When Al on Ge's site next to Si on Ge's site in alpha-quartz GeO2 (P3121) (charge 0, spin 1/2, about C1 symmetry, nucleus: Ge with 4 O at 1.72 to 1.82 Å, 1.82 Å from the atom with the most spin) is calculated with r2SCAN on HSE06 geometries (remark: HSE06, which gave the structure, may spread the hole too far), the CQ(⁷³Ge) is -30.4 MHz and the N↑ − N↓ in the atom's Voronoi cell is -0.009 electrons.
We ran PBEsol on HSE06 geometries on substitutional germanium on the lanthanum site in A-type lanthana (charge 0, spin 1/2, about C3v symmetry, nucleus: Ge with 4 O at 1.89 to 1.93 Å, part of the defect and with the most spin) (remark: this charge is never the stable one) and found that its CQ(⁷³Ge) is 15.0 MHz and its N↑ − N↓ in the atom's Voronoi cell is 0.390 electrons.